Formula & Space group & Functional & Result \\
\hline
tetragonal Au$_6$BaSi$_2$ & P4/mmm & r2SCAN & reflectance at a wavelength of 450 nm 62 %; reflectance at a wavelength of 550 nm 58 %; reflectance at a wavelength of 633 nm 57 %; reflectance at a wavelength of 650 nm 58 % \\
tetragonal Ag$_4$GeO$_5$ & I4 & r2SCAN shifted to the HSE06 gap & RI (long-wavelength limit) 4.63; ε$_{inf}$ 21.5; long-wavelength birefringence 3.231; birefringence (λ = 589 nm) 1.416; optical absorption edge at 1 μm⁻¹ (direct transitions only) 0.70 eV; computed absorption onset relative to the band gap 0.16 eV \\
hexagonal CoLaP & P6$_3$/mmc & r2SCAN & 5d-projected electron count per La site in the occupied bands 2.2; 4f-projected electron count per La site in the occupied bands 0.2; DOS-weighted average of E − E$_F$ over occupied La 4f states -1.80 eV; 3d-projected electron count per Co site in the occupied bands 7.9; DOS-weighted average of E − E$_F$ over occupied Co 3d states -1.70 eV; 3p-projected electron count per P site in the occupied bands 3.8 \\
orthorhombic PtSrP$_2$O$_7$ & Imma & r2SCAN & volume per atom 13.7 Å^3/atom \\
orthorhombic PdDyGe & Imm2 & r2SCAN & density of electronic states at ε$_F$ 0.36 per eV per atom \\
trigonal HfSc$_2$N$_3$ & P$\bar{3}$m1 & r2SCAN & reflectance at a wavelength of 450 nm 16 %; reflectance at a wavelength of 550 nm 1 %; reflectance at a wavelength of 633 nm 68 %; reflectance at a wavelength of 650 nm 75 % \\
trigonal Ga$_6$RhY$_2$ & P$\bar{3}$m1 & r2SCAN & L* (CIELAB colour) 79; colour parameter a* 1; b* 0.00; CIELAB chroma C* 1 \\
rhombohedral YAg$_2$TlBr$_6$ & R3 & r2SCAN+rVV10 shifted to the HSE06 gap & n$_o$(589 nm) 2.10; c-axis refractive index at 589 nm 2.09 \\